Calculations on LaFCl2 (R3m, #160) (+0.5% uniaxial strain parallel to [1-100]) with PBEsol+D3 (remark: doubtful: it relaxed to a cell whose proportions differ from the given one's by over 8%) yield a direction-averaged hole mass m_h (harmonic mean) of 0.926 mₑ, a strain energy per atom of 0.168 meV/atom and a uniaxial stress σ (positive in tension) of 0.405 GPa.

Calculations on Nb2ReS6 (Cm, #8) with r2SCAN+D3(BJ) yield a mean atomic volume of 18 Å^3/atom.

With DFT (r2SCAN), we obtain for MnCuZn6 (P4/mmm, #123) (+2% (001) biaxial strain) a net magnetization of 0.4 Bohr magnetons per atom.

Calculations on MnCo2Ni9 (P4/mmm, #123) with DFT (PBEsol) (remark: without LO-TO splitting) yield a highest phonon wavenumber at q = 0 (without LO–TO splitting) of 293 cm-1.

With DFT (PBEsol), we obtain for Ca2SiS4 (calcium thiosilicate) (P2_1/m, #11) a direction-averaged hole mass m_h (harmonic mean) of 0.684 mₑ.

With r2SCAN+rVV10, we obtain for ReNi4 (I4/m, #87) an average DOS within approximately ±0.2 eV of the Fermi level of 0.630 states/eV per atom.

With DFT (r2SCAN), we obtain for Nb5B6 (Cmmm, #65) (+0.5% (001) biaxial strain) a lattice parameter a of 3.170 angstrom, a lattice parameter b of 22.91 angstrom, a unit-cell edge length c of 3.293 angstrom, a ρ of 7.353 g/cm3, an average nearest-neighbour interatomic distance of 2.104 angstrom and a shortest Nb nearest-neighbour distance of 2.373 angstrom.

Calculations on NaCaCoH6 (F-43m, #216) (in the NaSrCoH6 lattice) with DFT (PBEsol) yield an average electron effective mass of 0.69 mₑ.

With DFT (r2SCAN), we obtain for CoRuP2 (P2_1/m, #11) a lattice parameter a of 5.193 angstrom, a lattice parameter b of 3.331 angstrom, a unit-cell edge length c of 5.797 angstrom, a ρ of 7.351 g/cm3, an average nearest-neighbour interatomic distance of 2.259 angstrom and a lattice angle β of the conventional cell of 90.08 deg.

Calculations on NiCu2 (Cmcm, #63) with r2SCAN+rVV10 yield an average DOS within approximately ±0.2 eV of the Fermi level of 0.455 states/eV per atom.

Calculations on ZnTiF6 (zinc fluorotitanate) (Fm-3m, #225) (external pressure of 4 GPa) with vdW-DF2 yield a calculated band-gap energy of 4.1 eV.

With DFT (PBEsol), we obtain for TlSbF6 (thallium(I) hexafluoroantimonate) (R-3, #148) (in the TlUF6 lattice) an average nearest-neighbour interatomic distance of 2.046 angstrom and an average distance from the Sb site to its 6 nearest neighbors of 1.912 angstrom.

Calculations on KSbF6 (R-3) with DFT (r2SCAN) (remark: without LO-TO splitting) yield a highest phonon wavenumber at q = 0 (without LO–TO splitting) of 655 cm-1.

Calculations on Co2PtGeSi2 (P4/mmm, #123) (in the Co2NiGeSi2 lattice) with DFT (r2SCAN) yield an average DOS within approximately ±0.2 eV of the Fermi level of 0.762 states/eV per atom.

With DFT (PBEsol), we obtain for VPO5 (oxovanadium(V) phosphate) (C2/c, #15) a Voigt–Reuss–Hill shear modulus of 57.86 GPa, a Young's modulus E in the Hill approximation of 139.5 GPa, a relative energy vs. the P4/nmm polymorph of 41.99 meV/atom, a VRH Poisson's ratio of 0.206 and a polycrystalline longitudinal sound velocity of 6.800 km s⁻¹.

Calculations on NbPtSe2Te2 (P-3m1, #164) with PBEsol+SOC yield an average DOS within approximately ±0.2 eV of the Fermi level of 0.466 states/eV per atom.